{"formula": "tetragonal HfTaW2Ge2", "sg": "#99", "xc": "HSE06", "calculated band gap [eV]": 0.00}
{"formula": "trigonal Cs2NaMnH6", "sg": "#164", "xc": "AM05", "largest spin moment on one atom [μB]": 1.590}
{"formula": "tetragonal Sc5Co4Si", "sg": "#123", "xc": "HSE06", "energy of formation [eV per atom]": -0.55}
{"formula": "cubic Rb3TaS4", "sg": "#217", "case": "in the Rb3TaSe4 lattice", "xc": "GGA-PBEsol", "mean electron mass [electron masses]": 0.91}